r2SCAN gives tetragonal ordered Ge0.75Si0.25O2 in I-42m an E_form of -1.9 eV per atom.
r2SCAN+rVV10 predicts that hexagonal MgTeO3 in P6322 has a mean atomic volume of 15 Å^3/atom.
r2SCAN predicts that MnCo4Al5 in R-3m has a mean atomic volume of 12 Å^3/atom.
r2SCAN predicts that cubic Ba6Sr21O26 in Fm-3m has an E_form of -2.8 eV per atom.
r2SCAN gives Si33C31 in P-43m a mean atomic volume of 11 Å^3/atom.
GW (G₀W₀@r2SCAN) predicts that hexagonal K6MgO4 in P63mc (start: r²SCAN) has a calculated band gap of 4.0 eV.
r2SCAN+U predicts that the neutral Si vacancy (Vac_Si) in triclinic MgV2Si4O10(OH)F in P-1 (Si-rich) has a formation energy E_f of 4.9 eV.
r2SCAN gives hexagonal Re4CN in P-6m2 a mean atomic volume of 11 Å^3/atom.